Computed values

| crystal | system | functional | remark | result |
|---|---|---|---|---|
| bare Ru(0001) | C atom (bonded to O and 3 C; one of 4 alike) of intact adsorbed Hf(OtBu)4, coverage 0.63 per nm² | RPBE ΔSCF on r2SCAN+rVV10 geometries | not checked against measurements | core-level C 1s binding-energy shift (relative to C bonded to O and 3 C in gaseous Hf(OtBu)4, after adding the adsorbate-free surface's work function) -0.33 eV |
| TiN(111) covered by 2/3 ML O + 1/3 ML OH, both on the N sites that continue the bulk lattice | C atom (in CHF2; bonded to H and 2 F, and to O of the surface) of reacted CF2 (turned into CHF2 (with H from the slab, on O)), surface concentration Γ = 1.08 nm⁻² | RPBE ΔSCF on r2SCAN+rVV10 geometries | not checked against measurements; an idealized termination; other products may be lower | core-level C 1s binding-energy shift (relative to C bonded to 2 F in gaseous CF2, after adding the adsorbate-free surface's work function) -3.37 eV |
| α-cristobalite SiO2(101) with 4.9 single silanols per nm² | C atom (in C13H17O4Zr; bonded to 3 H and O) of the adsorbed product of the step O-Zr(MeCp)2(OMe)* + O3 → O-Zr(MeCp)(OMe)(MeCpO3)* (earlier: Zr(MeCp)2Me(OMe) binds at O-H and loses Me as CH4), coverage 0.61 per nm² | HSE06 ΔSCF on r2SCAN+rVV10 geometries | not checked against measurements; the product may have lower forms | core-level C 1s binding-energy shift (relative to C bonded to 3 H and O in gaseous Zr(MeCp)2Me(OMe)) 0.71 eV |
| hydroxylated monoclinic HfO2(001), with 7.6 bridging OH per nm² | C atom (in C5H5Mg; bonded to H, 2 C and Mg; one of 5 alike) of the adsorbed product of the step O-H* + MgCp2 → O-Mg(C5H5)* + CpH, coverage 0.95 per nm² | HSE06 ΔSCF on r2SCAN+rVV10 geometries | not checked against measurements; the product may have lower forms | core-level C 1s binding-energy shift (relative to C bonded to H, 2 C and Mg in gaseous MgCp2) -1.12 eV |
| bare (110)-oriented tantalum surface | C atom (in CH3Ga; bonded to 3 H and Ga) of reacted GaMe3 (split into CH3Ga (on Ta) and 2 × CH3 (on Ta)), surface concentration Γ = 0.81 nm⁻² | RPBE ΔSCF on r2SCAN+rVV10 geometries | not checked against measurements; other products may be lower; a charge-transfer final state, so the main line may lie higher | core-level C 1s binding-energy shift (relative to C bonded to 3 H and Ga in gaseous GaMe3, after adding the adsorbate-free surface's work function) -1.11 eV |
| diamond (C) | Be–Mg defect pair (Be_C–Mg_C), charge -2, atom: C with 3 C at 1.51 to 1.55 Å, 1 Be at 1.61 Å and 1 Mg at 2.25 Å, 1.6 Å from the defect | r2SCAN ΔSCF | such values missed their lab check; one k-point can split like atoms by about 0.3 eV | core-level C 1s binding-energy shift (relative to the perfect crystal) -3.05 eV; initial-state part of the C 1s shift (relative to the perfect crystal) -3.12 eV; final-state (screening) part of the C 1s shift (relative to the perfect crystal) 0.07 eV |
| Cl/Si(111) (1 ML, one Cl on each top Si) | C atom (in C4H10AlO; bonded to H, O and 2 C) of reacted AlMe2(OiPr) (split into C4H10AlClO (with Cl from the slab, with no bond to the surface) and CH3 (on Si)), surface concentration Γ = 0.87 nm⁻² | HSE06 ΔSCF on r2SCAN+rVV10 geometries | not checked against measurements; other products may be lower | core-level C 1s binding-energy shift (relative to C bonded to H, O and 2 C in gaseous AlMe2(OiPr)) -0.70 eV |
| hydroxyl-covered wurtzite-type ZnO(0001) bearing 5.6 bridge-bonded OH groups per square nanometer | C atom (in C2H5Zn; bonded to 3 H and C) of reacted ZnEt2 (split into C2H5Zn (on O) and C2H5 (on Zn)), surface concentration Γ = 0.92 nm⁻² | r2SCAN ΔSCF on r2SCAN+rVV10 geometries | not checked against measurements; the slab has an unscreened polarization field; other products may be lower | core-level C 1s binding-energy shift (relative to C bonded to 3 H and C in gaseous ZnEt2) -2.29 eV; initial-state part of the C 1s shift (relative to C bonded to 3 H and C in gaseous ZnEt2) -1.32 eV; final-state (screening) part of the C 1s shift (relative to C bonded to 3 H and C in gaseous ZnEt2) -0.97 eV |
| dimerized Ge(100) (2×1) fully covered by OH/H pairs, one per dimer, with the OH groups in line along one side of the row | C atom (in C8H25HfN4; bonded to 3 H and N; C-N 1.45 Å; one of 4 alike) of reacted Hf(NMe2)4 (turned into C8H26HfN4O (with H2O from the slab, on Ge and O)), surface concentration Γ = 0.78 nm⁻² | HSE06 ΔSCF on r2SCAN+rVV10 geometries | not checked against measurements; other products may be lower | core-level C 1s binding-energy shift (relative to C bonded to 3 H and N in gaseous Hf(NMe2)4, a mean over 8 such atoms) -1.17 eV |
| 4H-SiC | F–Si defect pair (F_C–Si_C), 4H polytype, charge +1, on the C site with 4 Si at 1.89 Å, atom: C with 4 Si at 1.86 to 1.92 Å, 3.2 Å from the defect | r2SCAN ΔSCF | such values missed their lab check | core-level C 1s binding-energy shift (relative to the same site in the perfect crystal) 0.86 eV; core-level C 1s binding-energy shift (relative to the mean over C's sites in the perfect crystal) 0.83 eV; initial-state part of the C 1s shift (relative to the same site in the perfect crystal) 0.93 eV; final-state (screening) part of the C 1s shift (relative to the same site in the perfect crystal) -0.07 eV |
| bare α-Al2O3(0001) | C atom (in C9H24HfN3; bonded to 3 H and N; one of 3 alike) of the adsorbed product of the step Hf(NEtMe)4 → Hf(NEtMe)3* + NEtMe*, coverage 0.73 per nm² | r2SCAN ΔSCF on r2SCAN+rVV10 geometries | not checked against measurements; the product may have lower forms | core-level C 1s binding-energy shift (relative to C bonded to 3 H and N in gaseous Hf(NEtMe)4, a mean over 4 such atoms) -0.38 eV; initial-state part of the C 1s shift (relative to C bonded to 3 H and N in gaseous Hf(NEtMe)4, a mean over 4 such atoms) 0.36 eV; final-state (screening) part of the C 1s shift (relative to C bonded to 3 H and N in gaseous Hf(NEtMe)4, a mean over 4 such atoms) -0.74 eV |
| hydroxylated MgO(111), with 13.1 bridging OH per nm² | C atom (bonded to 2 F, and to O of the surface) of intact adsorbed CF2, coverage 1.09 per nm² | PBEsol ΔSCF on r2SCAN+rVV10 geometries | not checked against measurements; at best metastable, as a reacted form is lower | core-level C 1s binding-energy shift (relative to C bonded to 2 F in gaseous CF2) -6.57 eV |
| bare (110)-oriented molybdenum surface | C atom (bonded to 2 F, and to 3 Mo of the surface) of intact adsorbed CF2, surface concentration Γ = 0.89 nm⁻² | PBEsol ΔSCF on r2SCAN+rVV10 geometries | not checked against measurements; at best metastable, as a reacted form is lower | core-level C 1s binding-energy shift (relative to C bonded to 2 F in gaseous CF2, after adding the adsorbate-free surface's work function) -6.57 eV |
| hydroxylated β-Ga2O3(010) (5.8 terminal OH/nm², 5.8 bridging OH/nm²) | C atom (in C4H10Ga; bonded to 2 H, C and Ga; C-C 1.53 Å, C-Ga 1.99 Å) of the adsorbed product of the step O-H* + GaEt3 → O-GaEt2* + C2H6, surface concentration Γ = 0.73 nm⁻² | HSE06 ΔSCF on r2SCAN+rVV10 geometries | not checked against measurements; the product may have lower forms | core-level C 1s binding-energy shift (relative to C bonded to 2 H, C and Ga in gaseous GaEt3) -0.44 eV |
| hydroxylated monoclinic ZrO2(-111), with 4.5 bridging OH per nm² | C atom (in C9H17N2O3Zr; bonded to 2 H, N and O) of the adsorbed product of the step O-Zr(C5H5)(NMe2)2* + O3 → O-Zr(C5H5)(NMe2)(NMeCH2-OOOH)* (earlier: ZrCp(NMe2)3 binds at O-H and loses NMe2 as HNMe2), coverage 0.75 per nm² | r2SCAN ΔSCF on r2SCAN+rVV10 geometries | not checked against measurements; the product may have lower forms | core-level C 1s binding-energy shift (relative to C bonded to 3 H and N in gaseous ZrCp(NMe2)3) 0.72 eV; initial-state part of the C 1s shift (relative to C bonded to 3 H and N in gaseous ZrCp(NMe2)3) 2.08 eV; final-state (screening) part of the C 1s shift (relative to C bonded to 3 H and N in gaseous ZrCp(NMe2)3) -1.36 eV |
| amorphous Si3N4 slab with 4.3 F/nm² and 4.3 NH/nm² on its surface | C atom (bonded to 3 H and Ga; one of 3 alike) of intact adsorbed GaMe3, surface concentration Γ = 0.86 nm⁻² | HSE06 ΔSCF on r2SCAN+rVV10 geometries | not checked against measurements; one small patch, and a learned potential made the glass; the surface is metastable, as it has a lower form | core-level C 1s binding-energy shift (relative to C bonded to 3 H and Ga in gaseous GaMe3) -1.65 eV |
| hydroxylated hexagonal La2O3(0001) surface at a coverage of 10.0 OH nm⁻² | C atom (bonded to H and 2 C; one of 5 alike) of intact adsorbed aniline, surface concentration Γ = 0.83 nm⁻² | HSE06 ΔSCF on r2SCAN+rVV10 geometries | not checked against measurements; one of several forms of this termination; the surface is metastable, as it has a lower form; a bond of the surface opens; a little less sure, as it converged slowly | core-level C 1s binding-energy shift (relative to C bonded to H and 2 C in gaseous aniline, a mean over 5 such atoms) -0.96 eV |
| bare RuAl(110) | C atom (bonded to 3 H and Si; one of 3 alike) of intact adsorbed SiMe3(NMe2), coverage 1.00 per nm² | PBEsol ΔSCF on r2SCAN+rVV10 geometries | not checked against measurements; the hole is probably overscreened in this small cell; a charge-transfer final state, so the main line may lie higher | core-level C 1s binding-energy shift (relative to C bonded to 3 H and Si in gaseous SiMe3(NMe2), after adding the adsorbate-free surface's work function) 0.16 eV |
| bare (111)-oriented copper surface | C atom (in C10H14CuO4; bonded to 3 H and C; one of 4 alike) of the adsorbed product of the step Cu(acac)2 → Cu(acac)* + acac*, surface concentration Γ = 1.14 nm⁻² | PBEsol ΔSCF on r2SCAN+rVV10 geometries | not checked against measurements; the product may have lower forms; the hole is probably overscreened in this small cell | core-level C 1s binding-energy shift (relative to C bonded to 4 H in gaseous CH4, after adding the adsorbate-free surface's work function) -1.14 eV |
| amorphous Ta2O5 with 4.7 OH per nm² | C atom (bonded to H, N and C; one of 2 alike) of intact adsorbed pyridine, coverage 0.79 per nm² | PBEsol ΔSCF on r2SCAN+rVV10 geometries | not checked against measurements; one small patch, and a learned potential made the glass; the surface is metastable, as it has a lower form | core-level C 1s binding-energy shift (relative to C bonded to H, N and C in gaseous pyridine) -0.98 eV |
| bare W(110) | C atom (in CH3; bonded to 3 H, and to 3 W of the surface) of reacted AlMe2(OiPr) (split into C4H10AlO (on W) and CH3 (on W)), coverage 0.88 per nm² | r2SCAN ΔSCF on r2SCAN+rVV10 geometries | not checked against measurements; other products may be lower | core-level C 1s binding-energy shift (relative to C bonded to 3 H and Al in gaseous AlMe2(OiPr), after adding the adsorbate-free surface's work function) -0.27 eV |
| bare (10-10) face of AlN | C atom (in C10H24N3W; bonded to 3 H and C; one of 6 alike) of reacted W(NtBu)2(NMe2)2 (split into C10H24N3W (on Al and N) and C2H6N (on Al)), surface concentration Γ = 0.59 nm⁻² | HSE06 ΔSCF on r2SCAN+rVV10 geometries | not checked against measurements; other products may be lower | core-level C 1s binding-energy shift (relative to C bonded to 3 H and C in gaseous W(NtBu)2(NMe2)2) 0.11 eV |
| hydroxylated (001) surface of anatase TiO2 with 4.7 terminal OH groups per nm² | C atom (in C12H21O2Ti; bonded to 3 H and C; one of 5 alike) of the adsorbed product of the step O-H* + Ti(C5Me5)(OMe)3 → O-Ti(C5Me5)(OMe)2* + MeOH, surface concentration Γ = 0.78 nm⁻² | r2SCAN ΔSCF on r2SCAN+rVV10 geometries | not checked against measurements; the real surface's full reconstruction is left out; the product may have lower forms | core-level C 1s binding-energy shift (relative to C bonded to 3 H and C in gaseous Ti(C5Me5)(OMe)3) 0.17 eV; initial-state part of the C 1s shift (relative to C bonded to 3 H and C in gaseous Ti(C5Me5)(OMe)3) 0.92 eV; final-state (screening) part of the C 1s shift (relative to C bonded to 3 H and C in gaseous Ti(C5Me5)(OMe)3) -0.75 eV |